DFT results

cesium thallium bromide Cs2TlBr5 in Pnma, #62 by r²SCAN+rVV10 -> hole effective mass along the b axis 0.59 m_0
SrPt2In2 intermetallic in P2_1/m, #11 by DFT (r2SCAN) -> real part of the dielectric constant at a wavelength of 633 nm -11, imaginary part of the relative permittivity at 633 nm 16